DFT results

| Compound | Symmetry | System | Theory | Remark | Result | observed |
|---|---|---|---|---|---|---|
| Zr2Ti2Si3GeTe4 | Pm | - | PET-MAD-S 1.6 (machine-learned potential) | doubtful: it relaxed to a cell whose proportions differ from the given one's by over 8% | B0 38 GPa | - |
| FePd4 | I4/m | uud spin arrangement | DFT-LDA | - | largest single-site spin moment (m_max) 3.225 μ_B; energy difference E − E(ferromagnetic start) 51.39 meV per Fe atom | - |
| HgPtF6 | R-3 | - | GGA-PBEsol | - | absorption edge at α = 10 μm⁻¹ 2.441 eV | - |
| ZnHgSe2 | P-4m2 | - | r²SCAN | - | enthalpy of formation -0.5 eV atom⁻¹ | - |
| W2TiMoTe8 | P3m1 | - | r2SCAN+rVV10 | - | enthalpy of formation -0.3 eV atom⁻¹ | - |
| Sn3As4 | P-43m | at 2 GPa | GGA-PBEsol | without LO-TO splitting | highest optical phonon frequency at Γ 227 cm⁻¹ | - |
| MgCu2SiSe4 | I-42m | - | rev-vdW-DF2 | - | calculated band gap 0.7 eV | - |
| gamma-nitrogen (N) | - | - | PBEsol+D3 | - | V/N 19 Å^3/atom | - |
| Al6Si5 | R-3c | [0001] axis strained by +2%, remaining dimensions unchanged | GGA-PBEsol | - | direction-averaged hole mass mh (harmonic mean) 0.332 m0; strain energy Es 3.810 meV per atom; σ (uniaxial, tension positive) 3.241 GPa | - |
| Mo2As2P | Imm2 | Imm2-type order, 10% pairs of dissimilar atoms | DFT-LDA | doubtful: it includes the strain energy of another functional's geometry | ΔE relative to the Imm2 ordered structure (30% unlike pairs) 7.301 meV per atom | - |
| HgClI | P21/m | - | r2SCAN+rVV10 | - | lowest zone-centre optic mode frequency (negative when imaginary) 28.69 cm⁻¹ | - |
| Ca5Pb4Al | P4/mmm | at 1 GPa | r²SCAN | - | ρ 6.220 g/cm3; nearest-neighbor distance averaged over all atoms 3.308 Å; shortest Al–neighbor distance in the first coordination shell 3.175 Å; largest Al–ligand distance in the first coordination shell 3.175 Å; relative volume variation -2.474 % | - |
| LuAu2 | P6/mmm | - | r²SCAN | - | density of states within about 0.4 eV of the Fermi energy 0.531 states/eV per atom | - |
| CaNaAuGeS4 | C2 | - | r²SCAN | - | direction-averaged hole mass mh (harmonic mean) 0.957 m0 | - |
| ScGe2SbTe5 | P3m1 | - | r2SCAN+rVV10 | - | a 4.204 Å; cell length c 17.10 Å; ρ 6.029 g/cm3; nearest-neighbor distance averaged over all atoms 2.922 Å; shortest Sc–neighbor distance in the first coordination shell 2.877 Å; largest Sc–ligand distance in the first coordination shell 3.028 Å | - |
| C2H3AuClN | P21/m | at 0.5 GPa | optB88-vdW | doubtful | average electron effective mass 1.06 m0 | - |
| Cu2Al3 | P-3m1 | - | r²SCAN | - | a 4.098 Å; cell length c 4.990 Å; ρ 4.759 g/cm3; nearest-neighbor distance averaged over all atoms 2.456 Å; shortest Al–neighbor distance in the first coordination shell 2.446 Å; largest Al–ligand distance in the first coordination shell 2.941 Å | a = 4.106, c = 5.094 Å (τ3) |
| YSc2Al2N5 | R3m | -3% equibiaxial strain in (0001), other strain components zero | SevenNet-0 (machine-learned potential) | - | strain energy Es 34.45 meV per atom; ⟨σ∥⟩ (tension positive) -17.73 GPa | - |
| KLiTlSb | R3m | - | HSE | - | enthalpy of formation -0.4 eV atom⁻¹ | - |
| FeCo2Ga3 | P4/mmm | +3% equibiaxial strain in (001), other strain components zero | GGA-PBEsol | - | density of states within about 0.2 eV of the Fermi energy 0.702 states/eV per atom; spin polarization near the Fermi level -33.41 %; largest single-site spin moment (m_max) 0.306 μ_B; ⟨σ∥⟩ (tension positive) 11.62 GPa | - |
| Cd5Zn2Se2Te5 | R3m | - | Stillinger-Weber (force field) | - | lowest zone-centre optic mode frequency (negative when imaginary) 23.77 cm⁻¹ | - |
| Ba3Fe2GeO9 | P-3m1 | same cell size and shape as Ba3Fe2SnO9 | HSE | - | calculated band gap 0.0 eV | - |
| C15 ScAl2 | - | same cell size and shape as UAl2 | AM05 | - | density of states within about 0.2 eV of the Fermi energy 0.637 states/eV per atom | - |
| Hf4O | Pm-3m | - | HSE | doubtful: it includes the strain energy of another functional's geometry | enthalpy of formation -1.1 eV atom⁻¹ | - |
| Lu2NiO4 | Fmmm | - | PBEsol+U | - | magnetic moment 0.0 μB/atom | - |
| Mn7Ni | Pmmm | biaxially strained by +4.5% in the (001) plane | r²SCAN | doubtful | density of states within about 0.2 eV of the Fermi energy 0.857 states/eV per atom; spin polarization near the Fermi level 0.96 %; largest single-site spin moment (m_max) 2.992 μ_B | - |
| NiTa2Cl12 | P-1 | [100] axis strained by -3.6%, remaining dimensions unchanged | r2SCAN+rVV10 | - | largest single-site spin moment (m_max) 1.598 μ_B; strain energy Es 5.292 meV per atom; σ (uniaxial, tension positive) -2.143 GPa | - |
| HfSTe | F-43m | - | PBEsol0 | - | V/N 27 Å^3/atom | - |
| Ru4Si3Ge3 | C222 | - | r²SCAN | - | V/N 15 Å^3/atom | - |
| paramontroseite VO2 | Pnma | +1% uniaxial strain along [001] | GGA-PBEsol | - | density of states within about 0.4 eV of the Fermi energy 0.512 states/eV per atom; spin polarization near the Fermi level 86.32 %; largest single-site spin moment (m_max) 0.773 μ_B; strain energy Es 0.283 meV per atom; σ (uniaxial, tension positive) 0.803 GPa | - |
| In2Al3N5 | C2/m | biaxially strained by -1% in the (001) plane | GGA-PBEsol | - | average electron effective mass 0.35 m0 | - |
| SnSb3 | R-3m | -2% strain applied along the [11-20] axis | GGA-PBEsol | - | V/N 29 Å^3/atom | - |